DFT results

gaseous Si(SiH3)2, name: bis(silyl)silicon
functional: ωB97M-V//ωB97X-D3(BJ)
remark: not checked against measurements
E(neutral) − E(anion) with both at the neutral equilibrium geometry: 1.67 eV
adiabatic electron affinity: 1.95 eV
E(neutral) − E(anion) at the anion's equilibrium geometry: 2.12 eV

gaseous CBrI, name: bromoiodomethylene
functional: ωB97M-V//ωB97X-D3(BJ)
remark: not checked against measurements
E(neutral) − E(anion) with both at the neutral equilibrium geometry: 1.73 eV
adiabatic electron affinity: 2.07 eV
E(neutral) − E(anion) at the anion's equilibrium geometry: 2.33 eV

gaseous HfF, name: hafnium monofluoride
functional: ωB97M-V//ωB97X-D3(BJ)
remark: not checked against measurements
E(neutral) − E(anion) with both at the neutral equilibrium geometry: -0.02 eV

gaseous SiBr2, name: dibromosilylene
functional: B2GP-PLYP-D3(BJ)//ωB97X-D3(BJ)
remark: not checked against measurements
E(neutral) − E(anion) with both at the neutral equilibrium geometry: 1.14 eV
adiabatic electron affinity: 1.43 eV
E(neutral) − E(anion) at the anion's equilibrium geometry: 1.62 eV

gaseous CClBr3, name: tribromochloromethane
functional: r²SCAN-D4//ωB97X-D3(BJ)
remark: not checked against measurements
E(neutral) − E(anion) with both at the neutral equilibrium geometry: 0.87 eV
adiabatic electron affinity: 1.80 eV
E(neutral) − E(anion) at the anion's equilibrium geometry: 2.85 eV

gaseous WOI, name: iodooxotungsten
functional: PBE0-D3(BJ)//ωB97X-D3(BJ)
remark: not checked against measurements; probably a little low, as the bonds to iodine come out too short
E(neutral) − E(anion) with both at the neutral equilibrium geometry: 1.62 eV

gaseous Ir(CO), name: carbonyliridium
functional: r²SCAN-D4//ωB97X-D3(BJ)
remark: not checked against measurements; includes a large, rough spin-orbit shift
E(neutral) − E(anion) with both at the neutral equilibrium geometry: 1.12 eV
adiabatic electron affinity: 1.28 eV
E(neutral) − E(anion) at the anion's equilibrium geometry: 1.29 eV

gaseous FeI2(CO), name: carbonyldiiodoiron
functional: PBE0-D3(BJ)//ωB97X-D3(BJ)
remark: not checked against measurements; probably a little low, as the bonds to iodine come out too short
E(neutral) − E(anion) with both at the neutral equilibrium geometry: 2.11 eV
E(neutral) − E(anion) at the anion's equilibrium geometry: 3.19 eV

gaseous BH2I, name: iodoborane
functional: PBE0-D3(BJ)//ωB97X-D3(BJ)
remark: not checked against measurements
E(neutral) − E(anion) with both at the neutral equilibrium geometry: 0.45 eV
adiabatic electron affinity: 0.66 eV
E(neutral) − E(anion) at the anion's equilibrium geometry: 1.16 eV

gaseous ZrO2, name: zirconium dioxide
functional: B2GP-PLYP-D3(BJ)//ωB97X-D3(BJ)
remark: not checked against measurements
E(neutral) − E(anion) with both at the neutral equilibrium geometry: 1.48 eV
adiabatic electron affinity: 1.59 eV
E(neutral) − E(anion) at the anion's equilibrium geometry: 1.58 eV

gaseous [AlBr3]2, name: aluminium tribromide dimer
functional: CCSD(T)//ωB97X-D3(BJ)
remark: not checked against measurements
E(neutral) − E(anion) with both at the neutral equilibrium geometry: 0.20 eV
AEA (anion rearranges): 1.90 eV
vertical detachment energy of the rearranged anion: 4.76 eV

gaseous BiI, name: bismuth monoiodide
functional: ωB97M-V//ωB97X-D3(BJ)
remark: not checked against measurements; probably a little low, as the bonds to iodine come out too short
E(neutral) − E(anion) with both at the neutral equilibrium geometry: 1.63 eV

gaseous CrO2Br, name: bromodioxochromium
functional: ωB97M-V//ωB97X-D3(BJ)
remark: not checked against measurements
E(neutral) − E(anion) with both at the neutral equilibrium geometry: 3.29 eV
adiabatic electron affinity: 3.69 eV

gaseous AlHI2, name: hydridodiiodoaluminium
functional: ωB97M-V//ωB97X-D3(BJ)
remark: not checked against measurements
E(neutral) − E(anion) with both at the neutral equilibrium geometry: 0.29 eV
adiabatic electron affinity: 1.27 eV
E(neutral) − E(anion) at the anion's equilibrium geometry: 2.19 eV

gaseous RuF(CO), name: carbonylfluororuthenium
functional: r²SCAN-D4//ωB97X-D3(BJ)
remark: not checked against measurements
E(neutral) − E(anion) with both at the neutral equilibrium geometry: 2.10 eV
adiabatic electron affinity: 2.34 eV
E(neutral) − E(anion) at the anion's equilibrium geometry: 2.55 eV

gaseous SeI4, name: selenium tetraiodide
functional: PBE0-D3(BJ)//ωB97X-D3(BJ)
remark: not checked against measurements; probably a little low, as the bonds to iodine come out too short
E(neutral) − E(anion) with both at the neutral equilibrium geometry: 2.82 eV
vertical detachment energy of the rearranged anion: 3.97 eV

gaseous Ni(PH3), name: (phosphine)nickel
functional: B2GP-PLYP-D3(BJ)//ωB97X-D3(BJ)
remark: not checked against measurements; the double hybrid and the other functionals disagree; an electronic state is unsure
E(neutral) − E(anion) with both at the neutral equilibrium geometry: -1.35 eV

gaseous Ru(OH)4, name: tetrahydroxoruthenium
functional: B2GP-PLYP-D3(BJ)//ωB97X-D3(BJ)
remark: not checked against measurements; an electronic state is unsure
E(neutral) − E(anion) with both at the neutral equilibrium geometry: 0.12 eV

gaseous MnO2Cl, name: chlorodioxomanganese
functional: r²SCAN-D4//ωB97X-D3(BJ)
remark: not checked against measurements; a ground state's spin is unsure
E(neutral) − E(anion) with both at the neutral equilibrium geometry: 2.66 eV
E(neutral) − E(anion) at the anion's equilibrium geometry: 3.21 eV

gaseous TaI4, name: tantalum tetraiodide
functional: CCSD(T)//ωB97X-D3(BJ)
remark: not checked against measurements; probably a little low, as the bonds to iodine come out too short
E(neutral) − E(anion) with both at the neutral equilibrium geometry: 2.06 eV
E(neutral) − E(anion) at the anion's equilibrium geometry: 2.41 eV

gaseous CdI, name: cadmium monoiodide
functional: PBE0-D3(BJ)//ωB97X-D3(BJ)
remark: not checked against measurements; probably a little low, as the bonds to iodine come out too short
E(neutral) − E(anion) with both at the neutral equilibrium geometry: 2.00 eV
E(neutral) − E(anion) at the anion's equilibrium geometry: 2.54 eV

gaseous PtH, name: platinum monohydride
functional: CCSD(T)//ωB97X-D3(BJ)
remark: not checked against measurements; includes a large, rough spin-orbit shift
E(neutral) − E(anion) with both at the neutral equilibrium geometry: 1.54 eV
adiabatic electron affinity: 1.54 eV
E(neutral) − E(anion) at the anion's equilibrium geometry: 1.54 eV

gaseous FeI(CO)4, name: tetracarbonyliodoiron
functional: B2GP-PLYP-D3(BJ)//ωB97X-D3(BJ)
remark: not checked against measurements; the double hybrid and the other functionals disagree; probably a little low, as the bonds to iodine come out too short
E(neutral) − E(anion) with both at the neutral equilibrium geometry: 3.49 eV
E(neutral) − E(anion) at the anion's equilibrium geometry: 4.59 eV

gaseous MnCp(NH2), name: amido(cyclopentadienyl)manganese
functional: B2GP-PLYP-D3(BJ)//ωB97X-D3(BJ)
remark: not checked against measurements; spin-contaminated; an electronic state is unsure
E(neutral) − E(anion) with both at the neutral equilibrium geometry: -0.15 eV

gaseous TiH4, name: titanium tetrahydride
functional: B2GP-PLYP-D3(BJ)//ωB97X-D3(BJ)
remark: not checked against measurements
E(neutral) − E(anion) with both at the neutral equilibrium geometry: 1.24 eV
adiabatic electron affinity: 1.63 eV
E(neutral) − E(anion) at the anion's equilibrium geometry: 1.83 eV

gaseous SiFI3, name: fluorotriiodosilane
functional: B2GP-PLYP-D3(BJ)//ωB97X-D3(BJ)
remark: not checked against measurements
E(neutral) − E(anion) with both at the neutral equilibrium geometry: 0.41 eV
adiabatic electron affinity: 1.55 eV
E(neutral) − E(anion) at the anion's equilibrium geometry: 2.59 eV

gaseous Ir(NO), name: nitrosyliridium
functional: ωB97M-V//ωB97X-D3(BJ)
remark: not checked against measurements
E(neutral) − E(anion) with both at the neutral equilibrium geometry: 1.29 eV
adiabatic electron affinity: 1.37 eV
E(neutral) − E(anion) at the anion's equilibrium geometry: 1.62 eV

gaseous SiBrI, name: bromoiodosilylene
functional: ωB97M-V//ωB97X-D3(BJ)
remark: not checked against measurements
E(neutral) − E(anion) with both at the neutral equilibrium geometry: 1.26 eV
adiabatic electron affinity: 1.54 eV
E(neutral) − E(anion) at the anion's equilibrium geometry: 1.68 eV

gaseous IrF3(OH), name: trifluoro(hydroxo)iridium
functional: B2GP-PLYP-D3(BJ)//ωB97X-D3(BJ)
remark: not checked against measurements
E(neutral) − E(anion) with both at the neutral equilibrium geometry: 3.47 eV
adiabatic electron affinity: 3.78 eV
E(neutral) − E(anion) at the anion's equilibrium geometry: 4.12 eV

gaseous IrCl2(OH), name: dichloro(hydroxo)iridium
functional: B2GP-PLYP-D3(BJ)//ωB97X-D3(BJ)
remark: not checked against measurements; a ground state's spin is unsure; spin-contaminated
E(neutral) − E(anion) with both at the neutral equilibrium geometry: 2.01 eV

gaseous CrO2Cl, name: chlorodioxochromium
functional: CCSD(T)//ωB97X-D3(BJ)
remark: not checked against measurements; spin-contaminated
E(neutral) − E(anion) with both at the neutral equilibrium geometry: 2.97 eV
adiabatic electron affinity: 3.45 eV

gaseous Co(MeCp)(CO), name: carbonyl(methylcyclopentadienyl)cobalt
functional: B2GP-PLYP-D3(BJ)//ωB97X-D3(BJ)
remark: not checked against measurements; the double hybrid and the other functionals disagree; spin-contaminated; an electronic state is unsure
E(neutral) − E(anion) with both at the neutral equilibrium geometry: -0.47 eV